compound & space group & system & functional & remark & workfunction [eV] & expt. \\
\hline
GeBi2S2Te2 & - & Br substituting for S (6-fold site) in a sheet, 1 in 8 & DFT-PBEsol & doubtful & 4.82 & - \\
ordered PtGe$_{0.5}$Si$_{0.5}$ & P4mm & (1 1 0) surface plane, d$_{slab}$ = 9.8 Å & DFT-PBE & - & 4.79 & - \\
TiCoCuAl & P4mm & (1 1 0) surface plane, d$_{slab}$ = 4.0 Å & r2SCAN+rVV10 & - & 4.42 & - \\
titanium nitride (TiN) & - & (0 0 1) surface plane, d$_{slab}$ = 10.6 Å & PW91 & - & 2.96 & TiN (Fm-3m): work function = 3.75 eV \\
Au$_{3}$CuSn$_{4}$ & C2/m & (1 0 0) surface plane, d$_{slab}$ = 16.1 Å & DFT-PBEsol & - & 4.60 & - \\
PdNiSi$_{2}$ & Pmc2$_{1}$ & (0 1 0) surface plane, d$_{slab}$ = 5.8 Å & DFT-PBEsol & - & 4.35 & - \\
Co$_{2}$ZrSi$_{2}$ & I4/mmm & (1 0 0) surface plane, d$_{slab}$ = 3.7 Å & DFT-r2SCAN & - & 4.63 & - \\
FeTeS & Pmn21 & (100) surface, 7.2 Å film & DFT-PBEsol & doubtful & 4.82 & - \\
TaMoSe$_{4}$ & - & Bi on the Ta site (Bi$_{\mathrm{Ta}}$) in a sheet, 16.7% Bi doping & RPBE & - & 5.21 & - \\
HfTiS$_{2}$Se$_{2}$ & P2/m & sheet, 1L nanosheet & PBE+D3(BJ) & - & 5.46 & - \\
theta-TaN & P-6m2 & (11-20) surface, 13.2 Å film & DFT-r2SCAN & - & 4.59 & TaN (phase not stated): work function = 4.3 eV (film, approximate, gate metal) \\
β-antimony tetroxide & C2/c & (0 0 1) surface plane, d$_{slab}$ = 6.5 Å & DFT-PBEsol & - & 6.30 & - \\